Task: estimate the r2SCAN result for ordered GeS0.375Se0.125Te0.5 [R-3m].
Answer: density ρ 5.620 g/cm³, average nearest-neighbour interatomic distance 2.812 Å, unit-cell parameter a 8.107 Å, lattice parameter c 19.73 Å and Ge-site bond length averaged over the 6 nearest neighbours 2.863 Å